MgHf3N4 [Pm-3m]
functional: BLYP
compression modulus: 233 GPa